With DFT-r2SCAN, we obtain for the (10-2) surface of Li2Mg2Ag5 (P-1) a work function Φ of 3.93 eV. With DFT-r2SCAN, we obtain for a (0001) slab of V2C (P-3m1) a work function Φ of 4.77 eV. With r2SCAN+rVV10, we obtain for the (001) surface of Y2Hf2N3 (C2/m) a work function Φ of 3.83 eV. Calculations on a (104) slab of Cu7Be (P4/mmm) with DFT-r2SCAN yield a work function Φ of 4.92 eV. With DFT-PBEsol, we obtain for the (103) surface of SrIr2Ge2 (I4/mmm) a work function Φ of 4.02 eV. With DFT-r2SCAN, we obtain for a (01-2) slab of MnFe4Ga (P-1) a work function Φ of 3.96 eV. Calculations on the (111) surface of Na3Pd20P6 (Fm-3m) with DFT-r2SCAN yield a work function Φ of 4.59 eV. With DFT-r2SCAN, we obtain for a (11-22) slab of Th5Pb3 (P63/mcm) a work function Φ of 3.37 eV. With DFT-r2SCAN, we obtain for a (24-1) slab of La2SnTe (C2/c) a work function Φ of 3.56 eV. With r2SCAN+rVV10, we obtain for a (112) slab of Dy2NiSb4 (P-4m2) (non-spin-polarized) a work function Φ of 4.33 eV. With DFT (LDA), we obtain for a (10-11) slab of Sc2GaTe (P63/mmc) a work function Φ of 3.87 eV. With DFT-r2SCAN, we obtain for the (102) surface of YMoC2 (Pnma) a work function Φ of 3.26 eV. With r2SCAN+rVV10, we obtain for a (10-12) slab of Sc5Ge3 (P63/mcm) a work function Φ of 3.79 eV. Calculations on the (001) surface of Pt7SnSi2 (I4/mmm) with DFT-r2SCAN yield a work function Φ of 4.66 eV. With DFT-r2SCAN, we obtain for a (100) slab of ZrNi4In (F-43m) a work function Φ of 3.79 eV. With DFT-PBEsol, we obtain for a (001) slab of orthorhombic Cu3Ge a work function Φ of 4.63 eV. When Cu3Ge (Pmmn) is measured, the work function is 4.47 eV (epitaxial film on sapphire, average value, Kelvin probe force microscopy). With DFT-r2SCAN, we obtain for a (201) slab of Tb2MgGa2 (P4/mbm) a work function Φ of 3.73 eV. Calculations on a (010) slab of Ti2VO4 (Fdd2) with DFT-r2SCAN yield a work function Φ of 3.59 eV. Calculations on a (510) slab of Fe3Co7 (C2/m) with DFT-r2SCAN yield a work function Φ of 4.85 eV. Calculations on the (211) surface of Hf3Si (P42/n) with r2SCAN+rVV10 yield a work function Φ of 4.22 eV. With DFT-r2SCAN, we obtain for the (112) surface of HT-TiPtGe (Pnma) a work function Φ of 4.64 eV. Calculations on a (11-22) slab of Ti3Nb2Ga3 (P63/mcm) with DFT-r2SCAN yield a work function Φ of 3.96 eV. Calculations on a (102) slab of Ti2NbPd (P4/mmm) with DFT-r2SCAN yield a work function Φ of 4.23 eV. Calculations on the (01-12) surface of Li2CuIn2 (R-3m) with DFT-r2SCAN yield a work function Φ of 3.44 eV.